Q: What does evGW0@r2SCAN give for rhombohedral AlGaN2 (R-3m)?
A: The theoretical smallest direct gap is 4.564 eV.

Q: What does HSE06 give for monoclinic Sb2O5 (C2/c)?
A: The theoretical smallest direct gap is 2.252 eV.

Task: estimate the HSE06 result for PtSe2O8 (C2/m).
Answer: theoretical smallest direct gap 3.924 eV

Q: What does PBEsol give for BaSe2S (P-421m)?
A: The theoretical smallest direct gap is 1.030 eV.